DFT results

SrNiAg (space group Pnma)
functional: DFT (r2SCAN)
formation energy: 0.04 eV per atom

Ba2LaTaO6 (space group Fm-3m)
functional: DFT (r2SCAN)
formation energy: -3.35 eV per atom

AuAl2TiS5 (space group Pc)
functional: r2SCAN+rVV10
formation energy: -1.15 eV per atom

zirconyl nitrate (space group No. 4)
functional: r2SCAN+rVV10
formation energy: -1.28 eV per atom

yttrium orthoaluminate (space group No. 63)
functional: DFT (r2SCAN)
formation energy: -3.51 eV per atom
measured: YAlO3 (perovskite, Pnma): formation enthalpy = -1813.4 kJ/mol, or -3.7589 eV/atom (298 K)

Ti6Co16Si7 (space group Fm-3m)
functional: DFT (r2SCAN)
formation energy: -0.53 eV per atom

Cs3NaAu2Bi2 (space group No. 12)
functional: HSEsol
formation energy: -0.45 eV per atom

AuNbSe4 (space group No. 12)
functional: r2SCAN+rVV10
formation energy: -0.55 eV per atom

TcAs4 (space group No. 9)
functional: hybrid DFT (HSE06)
formation energy: -0.25 eV per atom

SrTiO2(TeO3) (space group P-1)
functional: DFT (r2SCAN)
formation energy: -2.54 eV per atom

ScRhTe3 (space group No. 163), non-spin-polarized
functional: r2SCAN+rVV10
formation energy: -0.86 eV per atom

CdMn3S4 (space group No. 156)
functional: r2SCANh
formation energy: -1.14 eV per atom

CoPd2HfO6 (space group P-1)
functional: r2SCAN+U
formation energy: -1.72 eV per atom

Li2Mn4GeSbN2 (space group No. 123)
functional: DFT (r2SCAN)
formation energy: -0.50 eV per atom

ScZr3N5 (space group P-1)
functional: DFT (r2SCAN)
formation energy: -1.88 eV per atom

Ni2Au (space group Fd-3m)
functional: DFT (r2SCAN)
formation energy: 0.14 eV per atom